Calculated properties

In(NMe2)3 adsorbed on fluorinated bixbyite In2O3(111), with 10.1 F per nm², non-dissociative adsorption, θ = 0.56 nm⁻² by r2SCAN+rVV10 (remark: the gap nearly closes, so it's sensitive to the cell and method; one of several forms of this termination; a bond of the surface opens) -> net atoms-in-molecules (Bader) charge on the adsorbate 0.50 e, adsorption-induced vacuum level shift -0.92 eV
CH3CHCHC/Rh(111) by rev-vdW-DF2 -> net QTAIM charge on the adsorbate -0.33 e, work function change upon adsorption at one adsorbate per 1.01 nm² -0.54 eV, maximum harmonic vibrational wavenumber of the adsorbate 3009 1/cm
BNB/Ir(111) by rev-vdW-DF2 -> net QTAIM charge on the adsorbate 0.20 e, work function change upon adsorption at one adsorbate per 1.03 nm² 0.03 eV, maximum harmonic vibrational wavenumber of the adsorbate 1147 1/cm
AlMe3 adsorbed on bare TiN(111), ending in Ti, non-dissociative adsorption, θ = 1.08 nm⁻² by r2SCAN+rVV10 (remark: the program warned about an electronic state; the slab's magnetism is unchecked; the slab's magnetism is probably much exaggerated; at best metastable, as a reacted form is lower in r2SCAN+rVV10) -> net atoms-in-molecules (Bader) charge on the adsorbate -2.05 e, Δφ upon adsorption -0.46 eV, absolute value of the Hirshfeld magnetic moment on the adsorbate 0.14 μ_B
CH2C(O)CHCCH/Mo(110) by rev-vdW-DF2 -> net QTAIM charge on the adsorbate -1.99 e, work function change upon adsorption at one adsorbate per 1.12 nm² -0.42 eV, maximum harmonic vibrational wavenumber of the adsorbate 3078 1/cm
HCl/Si(100)-p(2×2), clean surface with buckled dimers, non-dissociative adsorption, θ = 0.85 nm⁻² by r2SCAN+rVV10 (remark: at best metastable, as a reacted form is lower in r2SCAN+rVV10) -> net atoms-in-molecules (Bader) charge on the adsorbate -0.01 e, adsorption-induced vacuum level shift -0.11 eV
BH2/Ru(10-11) by rev-vdW-DF2 -> net QTAIM charge on the adsorbate -0.25 e, work function change upon adsorption at one adsorbate per 0.93 nm² -0.09 eV, maximum harmonic vibrational wavenumber of the adsorbate 1860 1/cm
ClF3 on Si-CH3-terminated α-cristobalite SiO2(101) (4.9 Si-CH3 per nm²), non-dissociative adsorption, θ = 0.61 nm⁻² by r2SCAN+rVV10 (remark: at best metastable, as a reacted form is lower in r2SCAN+rVV10) -> net atoms-in-molecules (Bader) charge on the adsorbate -0.10 e, adsorption-induced vacuum level shift 0.26 eV
surface-bound MoH on (10-11)-oriented hexagonal MoSi2 with silicon termination by rev-vdW-DF2 -> net QTAIM charge on the adsorbate 0.01 e, work function change upon adsorption at one adsorbate per 1.07 nm² 0.10 eV, maximum harmonic vibrational wavenumber of the adsorbate 1735 1/cm
SiHMe3 adsorbed on bare C54-TiSi2(001), non-dissociative adsorption, θ = 0.64 nm⁻² by r2SCAN+rVV10 (remark: the thin slab distorts; the surface is metastable, as it has a lower form; at best metastable, as a reacted form is lower in r2SCAN+rVV10) -> net atoms-in-molecules (Bader) charge on the adsorbate -0.02 e, Δφ upon adsorption -0.45 eV
WF6 on clean α-MoO3(010), non-dissociative adsorption, θ = 0.77 nm⁻² by r2SCAN+rVV10 -> net atoms-in-molecules (Bader) charge on the adsorbate -0.01 e, adsorption-induced vacuum level shift -0.11 eV
EtCOOH adsorbed on hydroxylated α-Al2O3(0001), with 15.3 bridging OH per nm², non-dissociative adsorption, θ = 0.73 nm⁻² by r2SCAN+rVV10 -> net atoms-in-molecules (Bader) charge on the adsorbate -0.06 e, adsorption-induced vacuum level shift 0.00 eV
Al(CH3CH(CH2)CH3)Cp adsorbed on Al/Sc-terminated Al3Sc(111) by rev-vdW-DF2 -> net QTAIM charge on the adsorbate -0.39 e, work function change upon adsorption at one adsorbate per 2.03 nm² -0.30 eV, maximum harmonic vibrational wavenumber of the adsorbate 3130 1/cm
hydroxylated monoclinic HfO2(-111) (2.3 terminal OH and 2.3 bridging OH per nm²) with adsorbed InCl3, non-dissociative adsorption, θ = 0.76 nm⁻² by r2SCAN+rVV10 -> net atoms-in-molecules (Bader) charge on the adsorbate -0.09 e, adsorption-induced vacuum level shift 0.80 eV
CH2CH adsorbed on the Al-terminated θ-CuAl2(001) surface by rev-vdW-DF2 -> net QTAIM charge on the adsorbate -2.01 e, work function change upon adsorption at one adsorbate per 1.46 nm² 0.07 eV, maximum harmonic vibrational wavenumber of the adsorbate 2925 1/cm
aniline adsorbed on hydroxylated hexagonal La2O3(0001), with 10.0 OH per nm², coverage 0.83 per nm², intact by r2SCAN+rVV10 (remark: one of several forms of this termination; the surface is metastable, as it has a lower form; a bond of the surface opens) -> net atoms-in-molecules (Bader) charge on the adsorbate 0.00 e, adsorption-induced vacuum level shift 0.07 eV
SiMe3(NMe2) adsorbed on fluorinated rutile TiO2(110), with 5.2 terminal F and 5.2 bridging F per nm², non-dissociative adsorption, θ = 0.87 nm⁻² by r2SCAN+rVV10 (remark: the gap nearly closes, so it's sensitive to the cell and method; the surface is metastable, as it has a lower form) -> net atoms-in-molecules (Bader) charge on the adsorbate 0.64 e, adsorption-induced vacuum level shift -1.99 eV, absolute value of the Hirshfeld magnetic moment on the adsorbate 0.63 μ_B
CH3NC(CH3)NCH on the Al/Ni-terminated (110) surface of NiAl by rev-vdW-DF2 -> net QTAIM charge on the adsorbate -1.38 e, work function change upon adsorption at one adsorbate per 0.94 nm² -1.49 eV, maximum harmonic vibrational wavenumber of the adsorbate 3058 1/cm